Calculated properties

| crystal | symmetry | case | theory | remark | result |
|---|---|---|---|---|---|
| monoclinic HfTiBC | Pc, #7 | 2/2 superlattice | PBE | doubtful: it includes the strain energy of another functional's geometry | heat of formation -0.6 eV atom⁻¹ |
| tetragonal BaSrZr2O6 | P4/mmm, #123 | 1/1 superlattice | PBE | - | volume per atom 15 Å^3/atom |
| matlockite-type BaFBr | - | - | PBEsol | - | directionally averaged hole effective mass (harmonic mean) 1.052 m_0 |
| hexagonal TiClF | P63/mmc, #194 | - | LDA | - | DOS within ~0.4 eV of E_F 0.797 states/eV per atom; electron spin polarization in an energy window around E_F 33.09 %; maximum atom-resolved spin moment 0.552 μ_B |
| monoclinic Si3CSn2 | Cm, #8 | - | MACE-MPA-0 (machine-learned potential) | - | heat of formation 0.2 eV atom⁻¹ |
| monoclinic Sn2Ge2SSeTe2 | Pm, #6 | 2/2 superlattice | rev-vdW-DF2 | - | density ρ 5.670 g/cm^3; average nearest-neighbor distance 2.711 angstrom; a 4.627 angstrom; b-axis length 4.129 angstrom; c-axis length 11.48 angstrom; angle β between the conventional lattice vectors a and c 90.25 degrees |
| SnSeTe | - | ultrathin sheet, bilayer, parallel stacking, Te over Te | LDA | - | DOS within ~0.2 eV of E_F 0.334 states/eV per atom |
| Ir2Cu3Ni3 | P2/c | 2 + 2 superlattice | PET-OMat-S (machine-learned potential) | - | heat of formation 0.1 eV atom⁻¹ |
| Ge2NbSiC2Sn2 | P3m1 | 2 + 2 superlattice | WC | doubtful: it includes the strain energy of another functional's geometry | heat of formation 0.5 eV atom⁻¹ |
| GaSe | - | ultrathin sheet, 2L, parallel, top-layer Se over bottom-layer Ga | LAK | - | CBM depth below vacuum 3.4 eV |
| trigonal CdMgZn2Se2S2 | P3m1, #156 | 4/4 superlattice | revPBE | - | directionally averaged hole effective mass (harmonic mean) 0.453 m_0 |
| tetragonal SnGeSi4 | I-4m2, #119 | 1/1 superlattice | vdW-DF | - | polycrystalline longitudinal elastic wave velocity v_l 6.004 km/s; isotropic aggregate V_S 3.700 km/s; Debye temperature from elastic constants 418.4 K |